Calculated properties

When 1L-PtSTe/1L-PtTeS is calculated with r²SCAN+rVV10 (remark: unreliable, as it has next to no gap), the interlayer binding energy is 17.1 meV/Å², the vdW gap width is 3.41 Å and the interface dipole energy is -0.660 eV.
When the P63/mcm Ti5Si3(10-10)/R-3c Al2O3(01-12) interface is calculated with r²SCAN+rVV10, the shortest nearest-neighbor distance across the interface is 2.06 Å and the interface dipole potential is 0.744 eV.